Computed values

With r2SCAN+rVV10, we obtain for Bi2Sn3Te6 (bismuth tin telluride) (space group R-3m) a D_calc of 6.91 g/cm^3, an energy above the lowest-energy combination of other phases of 23 meV/atom, an E_coh per atom of 3.00 eV per atom and a density of states at the Fermi level of 0.04 per eV per atom.
With r²SCAN, we obtain for Th2Tc3Co intermetallic (space group C2/m) a maximum on-site magnetic moment of 1.58 μ_B, a spontaneous magnetization of 0.00 T, an abs(P(EF)) of 0.00 % and an energy of the lowest non-ferromagnetic order relative to the ferromagnetic state of -45 meV per magnetic atom.
Calculations on Mn3MoO6 (manganese molybdenum oxide) (space group R-3) with r²SCAN yield a modulus of rigidity of 50 GPa and an elastic modulus of 134 GPa.
Calculations on SrHgSn intermetallic (space group P63mc) with r2SCAN+rVV10 yield a volume per atom of 28.5 Å^3/atom.